First-principles data

Crystal, Space group, System, Method, Result
Li2MnSnSe4, I-4, "neutral Se interstitial, 32-atom cell, from the pure elements", DFT-PBEsol, formation enthalpy 1.2 eV
HfFeGe(001) surface, "P4/nmm, #129", d_slab = 6.2 Å, MACE-MPA-0 (machine-learned potential), specific surface energy 1.2 J m⁻²
ordered Co2WSi0.5Ge1.5, "Amm2, #38", -, DFT-r2SCAN, ΔHf 0.3 eV/atom
W4Mo3(001) surface, "C2/m, #12", d_slab = 10.4 Å, DFT-r2SCAN, D(E) averaged from about 0.2 eV below to about 0.2 eV above EF 0.797 states/eV per atom